Ti2Fe3Al (space group P4/mmm), +1% uniaxial strain along [001]
functional: DFT-r2SCAN
mean transverse strain: -0.219 %